[ωB97M-V/SMD//B3LYP-D4] the aqueous cleavage of the Ge-Si bond of Ge(SiH3)3-SiH3 (a cluster model of SiGe) by HF2⁻, 3 further explicit waters, etchant at 1 mol/L, direct path with no adduct (remark: this method missed its lab check; ωB97M-V's barriers for Ge and SiGe are far above those from measured etch rates): gas-phase electronic energy component of the Gibbs free energy of activation at 25 °C = 73.9 kJ mol⁻¹, solvation part of ΔG_act (continuum model, T = 25 °C) = 52.5 kJ mol⁻¹, ΔZPVE term in ΔG‡ (25 °C) = -3.2 kJ mol⁻¹, thermal enthalpy correction to ΔG‡ (excluding ZPE) at 25 °C = 2.0 kJ mol⁻¹, contribution of the entropy of activation to ΔG‡ at 25 °C (−TΔS‡) = 52.4 kJ mol⁻¹
[ωB97M-V/SMD//B3LYP-D4] the aqueous cleavage of the Si-O bond of Si(OSiH3)2(CH3)-OSiH3 (a cluster model of a low-k organosilicate) by HF, 3 further explicit waters, etchant at 1 mol/L, associative path (remark: this method missed its lab check): gas-phase electronic energy component of the Gibbs free energy of activation at 25 °C = 40.2 kJ mol⁻¹, solvation part of ΔG_act (continuum model, T = 25 °C) = -34.7 kJ mol⁻¹, ΔZPVE term in ΔG‡ (25 °C) = 5.1 kJ mol⁻¹, thermal enthalpy correction to ΔG‡ (excluding ZPE) at 25 °C = -4.3 kJ mol⁻¹, contribution of the entropy of activation to ΔG‡ at 25 °C (−TΔS‡) = 65.0 kJ mol⁻¹
[ωB97M-V/SMD//B3LYP-D4] aqueous GeH(SiH₃)F-SiH₃ + HF reaction (Ge–Si cleavage, SiGe cluster model), 3 additional explicit H₂O, etchant at 1 mol L⁻¹, associative reaction path (remark: this method missed its lab check; ωB97M-V's barriers for Ge and SiGe are far above those from measured etch rates): gas-phase electronic energy component of the Gibbs free energy of activation at 25 °C = 148.2 kJ mol⁻¹, solvation part of ΔG_act (continuum model, T = 25 °C) = -33.7 kJ mol⁻¹, ΔZPVE term in ΔG‡ (25 °C) = -7.0 kJ mol⁻¹, thermal enthalpy correction to ΔG‡ (excluding ZPE) at 25 °C = 2.8 kJ mol⁻¹, contribution of the entropy of activation to ΔG‡ at 25 °C (−TΔS‡) = 44.4 kJ mol⁻¹
[ωB97M-V/SMD//B3LYP-D4] breaking of the silicon-silicon bond in Si(OH)₃-SiH₃ (a molecular model of silicon) by the HF₂⁻ ion in water, 3 additional explicit H₂O, etchant at 1 mol L⁻¹, associative reaction path (remark: this method missed its lab check): gas-phase electronic energy component of the Gibbs free energy of activation at 25 °C = -100.1 kJ mol⁻¹, solvation part of ΔG_act (continuum model, T = 25 °C) = 75.8 kJ mol⁻¹, ΔZPVE term in ΔG‡ (25 °C) = 15.0 kJ mol⁻¹, thermal enthalpy correction to ΔG‡ (excluding ZPE) at 25 °C = -2.8 kJ mol⁻¹, contribution of the entropy of activation to ΔG‡ at 25 °C (−TΔS‡) = 58.8 kJ mol⁻¹
[ωB97M-V/SMD//B3LYP-D4] splitting of the Ge-H bond of the SiGe model compound Ge(GeH₃)₂(SiH₃)-H by the F⁻ anion in water, 1 M etchant, +3 explicit H2O, direct reaction, no adduct formed (remark: this method missed its lab check; ωB97M-V's barriers for Ge and SiGe are far above those from measured etch rates): gas-phase electronic energy component of the Gibbs free energy of activation at 25 °C = 65.3 kJ mol⁻¹, solvation part of ΔG_act (continuum model, T = 25 °C) = 57.3 kJ mol⁻¹, ΔZPVE term in ΔG‡ (25 °C) = -3.0 kJ mol⁻¹, thermal enthalpy correction to ΔG‡ (excluding ZPE) at 25 °C = -0.9 kJ mol⁻¹, contribution of the entropy of activation to ΔG‡ at 25 °C (−TΔS‡) = 57.8 kJ mol⁻¹
[ωB97M-V/SMD//B3LYP-D4] the aqueous cleavage of the Si-N bond of Si(NH2)-NH at a corner of the cage Si4(NH)6, whose other corners bear H (a cluster model of silicon nitride) by water, 3 further explicit waters, in pure water, associative path (remark: this method missed its lab check; ωB97M-V's Si-N barriers are far below those from measured etch rates): gas-phase electronic energy component of the Gibbs free energy of activation at 25 °C = 39.4 kJ mol⁻¹, solvation part of ΔG_act (continuum model, T = 25 °C) = -13.4 kJ mol⁻¹, ΔZPVE term in ΔG‡ (25 °C) = 5.9 kJ mol⁻¹, thermal enthalpy correction to ΔG‡ (excluding ZPE) at 25 °C = -0.6 kJ mol⁻¹, contribution of the entropy of activation to ΔG‡ at 25 °C (−TΔS‡) = 46.7 kJ mol⁻¹
[ωB97M-V/SMD//B3LYP-D4] rupture of the silicon–carbon bond of the low-k organosilicate model compound SiF₃-CH₃ by HF in an aqueous medium, 3 additional explicit H₂O, etchant at 1 mol L⁻¹, associative reaction path (remark: this method missed its lab check): gas-phase electronic energy component of the Gibbs free energy of activation at 25 °C = 119.3 kJ mol⁻¹, solvation part of ΔG_act (continuum model, T = 25 °C) = -25.6 kJ mol⁻¹, ΔZPVE term in ΔG‡ (25 °C) = -1.0 kJ mol⁻¹, thermal enthalpy correction to ΔG‡ (excluding ZPE) at 25 °C = 0.1 kJ mol⁻¹, contribution of the entropy of activation to ΔG‡ at 25 °C (−TΔS‡) = 48.7 kJ mol⁻¹
[ωB97M-V/SMD//B3LYP-D4] reaction of the F⁻ anion with Y(OH)₂(H₂O)–OY(OH)₂(H₂O) (model compound for Y₂O₃) that cleaves the Y–O linkage in water, explicit solvation by 3 further H2O, 1 mol dm⁻³ etchant, mechanism in which the metal first coordinates the new ligand (remark: this method missed its lab check; the metal has fewer neighbors than in many solids, so may react far more easily than its film; the metal may hold too few waters; ωB97M-V's barriers on metals are below measured ones; forms with a further bridge, which can be much lower, were left out): gas-phase electronic energy component of the Gibbs free energy of activation at 25 °C = 3.2 kJ mol⁻¹, solvation part of ΔG_act (continuum model, T = 25 °C) = 40.5 kJ mol⁻¹, ΔZPVE term in ΔG‡ (25 °C) = 16.0 kJ mol⁻¹, thermal enthalpy correction to ΔG‡ (excluding ZPE) at 25 °C = -9.2 kJ mol⁻¹, contribution of the entropy of activation to ΔG‡ at 25 °C (−TΔS‡) = 19.0 kJ mol⁻¹
[ωB97M-V/SMD//B3LYP-D4] the aqueous cleavage of the Si-C bond of Si(OH)2F-CH2SiH3 (a cluster model of SiC or SiCO) by F⁻, 3 further explicit waters, etchant at 1 mol/L, associative path (remark: this method missed its lab check): gas-phase electronic energy component of the Gibbs free energy of activation at 25 °C = -22.6 kJ mol⁻¹, solvation part of ΔG_act (continuum model, T = 25 °C) = 99.6 kJ mol⁻¹, ΔZPVE term in ΔG‡ (25 °C) = 6.6 kJ mol⁻¹, thermal enthalpy correction to ΔG‡ (excluding ZPE) at 25 °C = -4.1 kJ mol⁻¹, contribution of the entropy of activation to ΔG‡ at 25 °C (−TΔS‡) = 64.0 kJ mol⁻¹
[ωB97M-V/SMD//B3LYP-D4] the aqueous cleavage of the Si-Si bond of SiH2F-SiH3 (a cluster model of silicon) by F⁻, 3 further explicit waters, etchant at 1 mol/L, associative path (remark: this method missed its lab check; rough, as its top isn't a saddle): gas-phase electronic energy component of the Gibbs free energy of activation at 25 °C = 93.0 kJ mol⁻¹, solvation part of ΔG_act (continuum model, T = 25 °C) = -18.9 kJ mol⁻¹, ΔZPVE term in ΔG‡ (25 °C) = -8.4 kJ mol⁻¹, thermal enthalpy correction to ΔG‡ (excluding ZPE) at 25 °C = 1.6 kJ mol⁻¹, contribution of the entropy of activation to ΔG‡ at 25 °C (−TΔS‡) = -4.7 kJ mol⁻¹
[ωB97M-V/SMD//B3LYP-D4] aqueous-phase Ge–H bond breaking by the HF₂⁻ ion in Ge(GeH₃)₂F-H (a molecular model of germanium), 3 additional explicit H₂O, etchant at 1 mol L⁻¹, associative reaction path (remark: this method missed its lab check; ωB97M-V's barriers for Ge and SiGe are far above those from measured etch rates): gas-phase electronic energy component of the Gibbs free energy of activation at 25 °C = 7.7 kJ mol⁻¹, solvation part of ΔG_act (continuum model, T = 25 °C) = 53.1 kJ mol⁻¹, ΔZPVE term in ΔG‡ (25 °C) = 2.2 kJ mol⁻¹, thermal enthalpy correction to ΔG‡ (excluding ZPE) at 25 °C = 1.3 kJ mol⁻¹, contribution of the entropy of activation to ΔG‡ at 25 °C (−TΔS‡) = 53.8 kJ mol⁻¹
[ωB97M-V/SMD//B3LYP-D4] the aqueous cleavage of the Ga-P bond of GaCl2(H2O)-PH2 (a cluster model of GaP) by HCl, 3 further explicit waters, etchant at 1 mol/L, its parts already together, a path on which the metal first binds the new group (remark: this method missed its lab check; the metal has fewer neighbors than in many solids, so may react far more easily than its film; the metal may hold too few waters; ωB97M-V's barriers on metals are below measured ones): gas-phase electronic energy component of the Gibbs free energy of activation at 25 °C = -87.6 kJ mol⁻¹, solvation part of ΔG_act (continuum model, T = 25 °C) = 82.2 kJ mol⁻¹, ΔZPVE term in ΔG‡ (25 °C) = -6.0 kJ mol⁻¹, thermal enthalpy correction to ΔG‡ (excluding ZPE) at 25 °C = 1.7 kJ mol⁻¹, contribution of the entropy of activation to ΔG‡ at 25 °C (−TΔS‡) = 48.7 kJ mol⁻¹